{"formula": "reaction MoCp(CO)2(NO)* → MoCp(CO)2* + NO* on Mo(321) precovered with 10.8 H per nm²", "case": "supercell area of 1.67 nm²", "xc": "r²SCAN+rVV10//rev-vdW-DF2", "remark": "the same calculation in rev-vdW-DF2 missed its lab check on clean surfaces' barriers; an adsorbed state may be short-lived; a lower path, on which other bonds change too, may exist", "activation barrier from the adsorbed reactant [eV]": 0.88}
{"formula": "I transfer from adsorbed TiI₄ to the surface, leaving adsorbed TiI₃, on Si-terminated C54-TiSi₂(111) already bearing 8.8 CH₃ per square nanometer", "case": "supercell area of 1.36 nm²", "xc": "r²SCAN+rVV10//rev-vdW-DF2", "remark": "the same calculation in rev-vdW-DF2 missed its lab check on clean surfaces' barriers; the surface itself rearranges; the layer rearranges into a higher form than its reference, and a lower one may exist; may include a further rebuilding of the surface", "activation barrier from the adsorbed reactant [eV]": 1.21, "energy of the transition state relative to the gas-phase reactant [eV]": 0.51}
{"formula": "Si₃H₈* → SiH₃SiH₂SiH₂* + H* on Si-terminated CoSi₂(111) with 4.0 Cp nm⁻² preadsorbed", "case": "supercell area of 1.49 nm²", "xc": "r²SCAN+rVV10//rev-vdW-DF2", "remark": "the same calculation in rev-vdW-DF2 missed its lab check on clean surfaces' barriers; the layer has a lower arrangement that the search missed", "activation barrier from the adsorbed reactant [eV]": 1.33, "energy of the transition state relative to the gas-phase reactant [eV]": 0.65}
{"formula": "the reaction SiH4* → SiH3* + H* on Si-terminated tetragonal MoSi2(112) precovered with 16.9 F per nm²", "case": "1.24 nm² cell", "xc": "RPBE//rev-vdW-DF2", "remark": "the surface itself rearranges; the layer has a lower arrangement that the search missed; the layer rearranges into a higher form than its reference, and a lower one may exist; may include a further rebuilding of the surface; the reactant is unbound in this method, so this means little", "activation barrier from the adsorbed reactant [eV]": 2.36}
{"formula": "Al(CH₃O)Cl* → Al(CH₃O)* + Cl* on the Al-terminated D0₂₃ ZrAl₃(110) surface", "xc": "rev-vdW-DF2", "remark": "this method missed its lab check", "activation barrier from the adsorbed reactant [eV]": 0.66}
{"formula": "cyclo[C(CH₃)(O)CHCHCHCH](ads) → MeCp(ads) + O(ads) on Rh(100)", "xc": "rev-vdW-DF2", "remark": "this method missed its lab check", "activation barrier from the adsorbed reactant [eV]": 0.68}
{"formula": "SiF₂I₂* → SiFI₂* + F* on Si/Ti-terminated Ti₅Si₃(0001)", "xc": "optB88-vdW//rev-vdW-DF2", "remark": "the same calculation in rev-vdW-DF2 missed its lab check; the program warned about an electronic state; an adsorbate has partly split; the barrier may be too low, as DFT didn't follow the whole path; it probably has a faster way to split", "activation barrier from the adsorbed reactant [eV]": 0.26}
{"formula": "*OCFO → *CO₂ + *F over Ir(100)", "xc": "optB88-vdW//rev-vdW-DF2", "remark": "the same calculation in rev-vdW-DF2 missed its lab check; the saddle is mainly another motion than the bond's breaking", "activation barrier from the adsorbed reactant [eV]": 0.95}
{"formula": "dissociation of adsorbed SiH₃CH₃ into adsorbed SiH₂CH₃ and H on CH₃-precovered Ni/Si-terminated NiSi(111) (5.2 CH₃/nm²)", "case": "supercell area of 1.16 nm²", "xc": "RPBE//rev-vdW-DF2", "remark": "DFT didn't follow the whole path; the reactant is unbound in this method, so this means little", "activation barrier from the adsorbed reactant [eV]": 1.10}
{"formula": "*(CH₃)₃CNH₂ → *CH₃C(CH₂)(CH₃)NH₂ + *H on Ru(0001) predosed with chlorine to 5.9 atoms nm⁻²", "case": "supercell area of 1.02 nm²", "xc": "optB88-vdW//rev-vdW-DF2", "remark": "the same calculation in rev-vdW-DF2 missed its lab check on clean surfaces' barriers", "activation barrier from the adsorbed reactant [eV]": 1.00, "energy of the transition state less that on the clean surface, both relative to the gas [eV]": 0.34}
{"formula": "reaction AlH3(N(CH3)3)* → AlH3* + N(CH3)3* on Al-terminated RuAl(100) precovered with 1.9 chd per nm²", "case": "1.61 nm² cell, chd: 1,3-cyclohexadiene", "xc": "rev-vdW-DF2", "remark": "this method missed its lab check on clean surfaces' barriers; only an estimate, as no saddle converged", "activation barrier from the adsorbed reactant [eV]": 0.99, "energy of the transition state relative to the gas-phase reactant [eV]": -1.31}
{"formula": "Ni(CH₂CHCH₂)₂* → Ni(CH₂CHCH₂)* + CH₂CHCH₂* on the (110) face of NiAl, Al/Ni-terminated, with 5.3 C₂H₅ nm⁻² preadsorbed", "case": "supercell area of 0.94 nm²", "xc": "r²SCAN+rVV10//rev-vdW-DF2", "remark": "the same calculation in rev-vdW-DF2 missed its lab check on clean surfaces' barriers; the layer has a lower arrangement that the search missed; the layer rearranges into a higher form than its reference, and a lower one may exist", "activation barrier from the adsorbed reactant [eV]": 1.68, "energy of the transition state relative to the gas-phase reactant [eV]": 1.06}
{"formula": "elementary step AlClI₃* → AlI₃* + Cl* on the Al/Cu-terminated η2-CuAl(001) surface, with cell axes ordered b < c < a", "xc": "RPBE//rev-vdW-DF2", "activation barrier from the adsorbed reactant [eV]": 0.00}
{"formula": "reaction SiH₂Cl₂* → SiH₂Cl* + Cl* on Ru/Si-terminated CsCl-type RuSi(110) precovered with 12.3 O per nm²", "case": "supercell area of 0.97 nm²", "xc": "RPBE//rev-vdW-DF2", "remark": "the surface itself rearranges; it may split as it lands; the layer has a lower arrangement that the search missed; the layer rearranges into a higher form than its reference, and a lower one may exist; the search may have missed a lower arrangement of the layer; may include a further rebuilding of the surface; only an estimate, as no saddle converged; the reactant is unbound in this method, so this means little", "activation barrier from the adsorbed reactant [eV]": 2.79}
{"formula": "cleavage of C₂H₂* into CHC* and H* on the Al/Cu-terminated (101) surface of θ-phase CuAl₂", "xc": "r²SCAN+rVV10//rev-vdW-DF2", "remark": "the same calculation in rev-vdW-DF2 missed its lab check", "activation barrier from the adsorbed reactant [eV]": 1.85, "energy of the transition state relative to the gas-phase reactant [eV]": -0.39}
{"formula": "*SiH₃N(CH₃)₂ decomposition to *N(CH₃)₂ + *SiH₃ over the Si-terminated (10-12) facet of TaSi₂ already covered by 7.9 Br adatoms per nm²", "case": "supercell area of 1.53 nm²", "xc": "rev-vdW-DF2", "remark": "this method missed its lab check on clean surfaces' barriers; the surface itself rearranges; an adsorbed state may be short-lived; it may split as it lands; the layer has a lower arrangement that the search missed; the saddle has no imaginary mode on a rigid slab; the layer rearranges into a higher form than its reference, and a lower one may exist; may include a further rebuilding of the surface; a lower path, on which other bonds change too, may exist", "activation barrier from the adsorbed reactant [eV]": 3.47}